Calculated properties

At the GGA-PBEsol level, the step edge parallel to [-12-10] between (10-10) terraces of Co (No. 194) (vicinal surface: (40-41), unreconstructed, step height: one layer, terrace width: 15.8 Å, terrace termination: short d_12, edge termination: lowest PBEsol energy, min. CN: 8 (Co)) (remark: such dipoles came out smaller than the few measured ones) shows an electric dipole moment of one repeat length of step (positive for work function change ΔΦ < 0) of -0.022 D.